Task: estimate the B3LYP-D4/C-PCM result for the third intermediate in the aqueous cleavage of the B-N bond of B(NH2)(OH)-NHB(NH2)2 (a cluster model of boron nitride) by HF2⁻ (3 further explicit waters, etchant at 1 mol/L, associative path; at this point: adduct).
Answer: B-N distance (bond to the leaving group) 1.642 Å, B-F distance (new bond) 1.450 Å and angle between the new bond and the bond to the leaving group 103 degrees